First-principles data

short-circuited WN(0001)/Pca2_1-Hf0.5Zr0.5O2(001)/WN(0001) heterostructure with each electrode terminated by its N plane, 8 cation planes thick, ordered alloy, NiAs-type WN strained to fit the film, abrupt single-domain model, polarization counted from cubic fluorite by PBEsol in Quantum ESPRESSO on r2SCAN+rVV10 geometries (remark: not checked against measurements; the electrode is strained by up to 7.2%; the relaxation didn't fully converge; an electrode reconstructed) → through-thickness electric field in the film (positive along P, negative against it) 8.0 MV/cm
a shorted capacitor of tetragonal (P4mm) BaTiO3 (001) between TiN(001) electrodes, 16 cation planes thick, ending in TiO2 below and BaO above, rock-salt TiN strained to fit the film, abrupt single-domain model, polarized away from the top interface by TASK on r2SCAN+rVV10 geometries (remark: not checked against measurements; the electrode is strained by up to 6.1%; carriers spilled into the film in r2SCAN+rVV10, so barriers and fields reflect a pinned band edge, not the interface; rough, as the potential in the film isn't linear) → through-thickness electric field in the film (positive along P, negative against it) 1.4 MV/cm
short-circuited W(110)/Pca2_1-Hf0.5Zr0.5O2(001)/W(110) heterostructure, 8 cation planes thick, ordered alloy, bcc W strained to fit the film, abrupt single-domain model, polarization counted from cubic fluorite, with 1/2 O added for each outermost cation at its top interface, polarized away from the top interface by PBEsol on r2SCAN+rVV10 geometries (remark: not checked against measurements) → through-thickness electric field in the film (positive along P, negative against it) 1.0 MV/cm
a shorted capacitor of tetragonal (P4mm) KNbO3 (001) between Rh-ended RhAl(001) electrodes, 17 cation planes thick, ending in KO, CsCl-type RhAl strained to fit the film, abrupt single-domain model by LDA on r2SCAN+rVV10 geometries (remark: not checked against measurements; the electrode is strained by up to 5.6%; carriers spilled into the film in r2SCAN+rVV10, so barriers and fields reflect a pinned band edge, not the interface) → through-thickness electric field in the film (positive along P, negative against it) -2.5 MV/cm
a shorted capacitor of tetragonal (P4mm) PbTiO3 (001) between V(001) electrodes, 17 cation planes thick, ending in TiO2, bcc V strained to fit the film, abrupt single-domain model by PBEsol on r2SCAN+rVV10 geometries (remark: not checked against measurements; the electrode is strained by up to 7.9%; sensitive to the k-mesh; carriers spilled into the film in r2SCAN+rVV10, so barriers and fields reflect a pinned band edge, not the interface) → through-thickness electric field in the film (positive along P, negative against it) -0.9 MV/cm
SrRuO3/t-PbZr0.5Ti0.5O3 (P4mm)/SrRuO3 (001) junction with SrO-terminated electrodes at zero bias (short circuit), 17 cation planes thick, ending in (Zr,Ti)O2, ordered alloy, cubic perovskite SrRuO3 strained to fit the film, abrupt single-domain model by TASK on r2SCAN+rVV10 geometries (remark: not checked against measurements; sensitive to spin; a band edge is near the Fermi level in r2SCAN+rVV10, so carriers may spill into the film) → through-thickness electric field in the film (positive along P, negative against it) -6.9 MV/cm
tetragonal (P4mm) PbTiO3(001) sandwiched between short-circuited Pd(001) electrodes, 16 cation planes thick, ending in TiO2 below and PbO above, fcc Pd strained to fit the film, abrupt single-domain model, polarized toward the top interface by r2SCAN+rVV10 (remark: not checked against measurements) → through-thickness electric field in the film (positive along P, negative against it) -1.6 MV/cm
a shorted capacitor of polar (Pca21) HfO2 (001) between Co-ended CoSi2(001) electrodes, 8 cation planes thick, fluorite-type CoSi2 strained to fit the film, abrupt single-domain model, polarization counted from cubic fluorite by self-consistent HSE06 on r2SCAN+rVV10 geometries (remark: not checked against measurements; the electrode is strained by up to 5.6%; a hybrid is unreliable in the metal) → through-thickness electric field in the film (positive along P, negative against it) 8.1 MV/cm
wurtzite-phase AlN (0001) layer between two grounded Co (0001) contacts, 8 cation planes thick, hcp Co strained to fit the film, abrupt single-domain model by LDA on r2SCAN+rVV10 geometries (remark: not checked against measurements; an electrode reconstructed) → through-thickness electric field in the film (positive along P, negative against it) 0.4 MV/cm
polar o-phase (Pca21) Hf0.5Zr0.5O2 (111) layer between two grounded N-terminated VN (111) contacts, 6 cation planes thick, ordered alloy, rock-salt VN strained to fit the film, abrupt single-domain model, polarization counted from cubic fluorite by LDA on r2SCAN+rVV10 geometries (remark: not checked against measurements; the electrode is strained by up to 6.9%; an electrode reconstructed) → through-thickness electric field in the film (positive along P, negative against it) -0.7 MV/cm
short-circuited CoSi2(111)/GaN(0001)/CoSi2(111) capacitor with a wurtzite film and Si-terminated electrodes, 8 cation planes thick, fluorite-type CoSi2 strained to fit the film, abrupt single-domain model by LDA on r2SCAN+rVV10 geometries (remark: not checked against measurements; an electrode reconstructed; a band edge is near the Fermi level in r2SCAN+rVV10, so carriers may spill into the film) → through-thickness electric field in the film (positive along P, negative against it) 4.5 MV/cm
short-circuited TiN(111)/Al0.67Sc0.33N(0001)/TiN(111) capacitor with a wurtzite film and Ti-terminated electrodes, 8 cation planes thick, ordered alloy with zigzag chains of the rarer cation, at -2% biaxial strain, rock-salt TiN strained to fit the film, abrupt single-domain model by r2SCAN+rVV10 (remark: not checked against measurements; the electrode is strained by up to 7.5%) → through-thickness electric field in the film (positive along P, negative against it) 6.7 MV/cm
tetragonal (P4mm) PbTiO3(001) sandwiched between short-circuited Pt(001) electrodes, 21 cation planes thick, ending in PbO, fcc Pt strained to fit the film, abrupt single-domain model by LDA on r2SCAN+rVV10 geometries (remark: not checked against measurements) → through-thickness electric field in the film (positive along P, negative against it) -0.8 MV/cm
tetragonal P4mm PbTiO3(001) slab between two TiN(001) contacts held at the same potential, 17 cation planes thick, ending in TiO2, rock-salt TiN strained to fit the film, abrupt single-domain model by RPBE on r2SCAN+rVV10 geometries (remark: not checked against measurements; the electrode is strained by up to 8.1%; sensitive to the k-mesh; carriers spilled into the film in r2SCAN+rVV10, so barriers and fields reflect a pinned band edge, not the interface) → through-thickness electric field in the film (positive along P, negative against it) -1.3 MV/cm
short-circuited NbN(111)/Ga0.67Sc0.33N(0001)/NbN(111) capacitor with a wurtzite film and Nb-terminated electrodes, 8 cation planes thick, ordered alloy with zigzag chains of the rarer cation, rock-salt NbN strained to fit the film, abrupt single-domain model by PBEsol on r2SCAN+rVV10 geometries (remark: not checked against measurements; the electrode is strained by up to 6.2%) → through-thickness electric field in the film (positive along P, negative against it) -1.0 MV/cm
short-circuited CoAl(001)/AlN(0001)/CoAl(001) capacitor with a wurtzite film and Co-terminated electrodes, 8 cation planes thick, CsCl-type CoAl strained to fit the film, abrupt single-domain model by r2SCAN+rVV10 (remark: not checked against measurements) → through-thickness electric field in the film (positive along P, negative against it) -3.6 MV/cm
a shorted capacitor of polar (Pca21) HfO2 (001) between Ir(111) electrodes, 8 cation planes thick, fcc Ir strained to fit the film, abrupt single-domain model, polarization counted from cubic fluorite by LDA on r2SCAN+rVV10 geometries (remark: not checked against measurements; the electrode is strained by up to 6.4%) → through-thickness electric field in the film (positive along P, negative against it) 0.2 MV/cm
SrVO3/t-KNbO3 (P4mm)/SrVO3 (001) junction with SrO-terminated electrodes at zero bias (short circuit), 17 cation planes thick, ending in NbO2, cubic perovskite SrVO3 strained to fit the film, abrupt single-domain model by PBEsol on r2SCAN+rVV10 geometries (remark: not checked against measurements; sensitive to the k-mesh; carriers spilled into the film in r2SCAN+rVV10, so barriers and fields reflect a pinned band edge, not the interface) → through-thickness electric field in the film (positive along P, negative against it) -0.4 MV/cm
polar o-phase (Pca21) ZrO2 (111) layer between two grounded N-terminated VN (111) contacts, 6 cation planes thick, rock-salt VN strained to fit the film, abrupt single-domain model, polarization counted from cubic fluorite by LDA on r2SCAN+rVV10 geometries (remark: not checked against measurements; the electrode is strained by up to 6.5%; an electrode reconstructed) → through-thickness electric field in the film (positive along P, negative against it) 2.1 MV/cm
Mo(111)/wz-Al0.86Sc0.14N(0001)/Mo(111) heterostructure under short-circuit conditions, 8 cation planes thick, ordered alloy with zigzag chains of the rarer cation, bcc Mo strained to fit the film, abrupt single-domain model by PBEsol on r2SCAN+rVV10 geometries (remark: not checked against measurements; the electrode is strained by up to 5.8%) → through-thickness electric field in the film (positive along P, negative against it) -1.4 MV/cm
a shorted capacitor of polar (Pca21) Hf0.5Zr0.5O2 (111) between Ru(0001) electrodes, 6 cation planes thick, ordered alloy, hcp Ru strained to fit the film, abrupt single-domain model, polarization counted from cubic fluorite, with Nb in place of all the outermost cations and 1/2 O added for each outermost cation at its top interface, polarized away from the top interface by r2SCAN+rVV10 (remark: not checked against measurements) → through-thickness electric field in the film (positive along P, negative against it) 4.4 MV/cm
short-circuited Mo(110)/Pca2_1-Hf0.5Zr0.5O2(001)/Mo(110) heterostructure, 8 cation planes thick, ordered alloy, bcc Mo strained to fit the film, abrupt single-domain model, polarization counted from cubic fluorite, with 1/2 F added for each outermost cation at its top interface, polarized toward the top interface by r2SCAN+rVV10 (remark: not checked against measurements) → through-thickness electric field in the film (positive along P, negative against it) 0.5 MV/cm
Pt(111)/wz-Al0.67Sc0.33N(0001)/Pt(111) heterostructure under short-circuit conditions, 8 cation planes thick, ordered alloy with zigzag chains of the rarer cation, fcc Pt strained to fit the film, single domain, with 1 N added for each outermost cation at its top interface, polarized toward the top interface by RPBE on r2SCAN+rVV10 geometries (remark: not checked against measurements) → through-thickness electric field in the film (positive along P, negative against it) -0.2 MV/cm
wurtzite-phase AlN (0001) layer between two grounded Re (0001) contacts, 8 cation planes thick, hcp Re strained to fit the film, abrupt single-domain model by PBEsol in Quantum ESPRESSO on r2SCAN+rVV10 geometries (remark: not checked against measurements) → through-thickness electric field in the film (positive along P, negative against it) 1.6 MV/cm
a shorted capacitor of tetragonal (P4mm) BaTiO3 (001) between TiC(001) electrodes, 16 cation planes thick, ending in TiO2 below and BaO above, rock-salt TiC strained to fit the film, abrupt single-domain model, polarized away from the top interface by RPBE on r2SCAN+rVV10 geometries (remark: not checked against measurements; the electrode is strained by up to 8.2%; sensitive to the k-mesh; carriers spilled into the film in r2SCAN+rVV10, so barriers and fields reflect a pinned band edge, not the interface) → through-thickness electric field in the film (positive along P, negative against it) 0.0 MV/cm
tetragonal (P4mm) BaTiO3(001) sandwiched between short-circuited Pt(001) electrodes, 25 cation planes thick, ending in TiO2, fcc Pt strained to fit the film, abrupt single-domain model by RPBE on r2SCAN+rVV10 geometries (remark: not checked against measurements; carriers spilled into the film in r2SCAN+rVV10, so barriers and fields reflect a pinned band edge, not the interface) → through-thickness electric field in the film (positive along P, negative against it) -1.1 MV/cm
a shorted capacitor of tetragonal (P4mm) BaTiO3 (001) between Au(001) electrodes, 16 cation planes thick, ending in TiO2 below and BaO above, fcc Au strained to fit the film, abrupt single-domain model, polarized toward the top interface by TASK on r2SCAN+rVV10 geometries (remark: not checked against measurements; sensitive to the k-mesh; a band edge is near the Fermi level in r2SCAN+rVV10, so carriers may spill into the film) → through-thickness electric field in the film (positive along P, negative against it) 0.5 MV/cm
a shorted capacitor of polar (Pca21) HfO2 (001) between Re(0001) electrodes, 8 cation planes thick, hcp Re strained to fit the film, abrupt single-domain model, polarization counted from cubic fluorite by r2SCAN+rVV10 (remark: not checked against measurements; the electrode is strained by up to 5.3%) → through-thickness electric field in the film (positive along P, negative against it) 6.1 MV/cm
Mo(110)/wz-GaN(0001)/Mo(110) heterostructure under short-circuit conditions, 8 cation planes thick, bcc Mo strained to fit the film, abrupt single-domain model by RPBE on r2SCAN+rVV10 geometries (remark: not checked against measurements; a band edge is near the Fermi level in r2SCAN+rVV10, so carriers may spill into the film) → through-thickness electric field in the film (positive along P, negative against it) 5.9 MV/cm
short-circuited TaN(110)/Hf0.5Zr0.5O2(001)/TaN(110) capacitor with a ferroelectric Pca2_1 film, 8 cation planes thick, ordered alloy, rock-salt TaN strained to fit the film, abrupt single-domain model, polarization counted from cubic fluorite by TASK on r2SCAN+rVV10 geometries (remark: not checked against measurements) → through-thickness electric field in the film (positive along P, negative against it) -4.0 MV/cm
Au(111)/wz-ZnO(0001)/Au(111) heterostructure under short-circuit conditions, 8 cation planes thick, fcc Au strained to fit the film, abrupt single-domain model by LDA on r2SCAN+rVV10 geometries (remark: not checked against measurements; an electrode reconstructed; carriers spilled into the film in r2SCAN+rVV10, so barriers and fields reflect a pinned band edge, not the interface) → through-thickness electric field in the film (positive along P, negative against it) -2.5 MV/cm
short-circuited NiSi2(001)/AlN(0001)/NiSi2(001) capacitor with a wurtzite film and Ni-terminated electrodes, 8 cation planes thick, fluorite-type NiSi2 strained to fit the film, abrupt single-domain model by PBEsol on r2SCAN+rVV10 geometries (remark: not checked against measurements; an electrode reconstructed) → through-thickness electric field in the film (positive along P, negative against it) -3.9 MV/cm